| Crystal | Symmetry | Case | Theory | Remark | Result |
|---|---|---|---|---|---|
| PbSSnTe | R3m | (11-20)-oriented surface, 4.3 Å thick film | PW91 | doubtful: it includes the strain energy of another functional's geometry | surface energy 0.1 J/m² |
| O4VW | Cmmm | (100)-oriented surface, 9.9 Å thick film | PBEsol | not the ground state | work function 4.5 eV |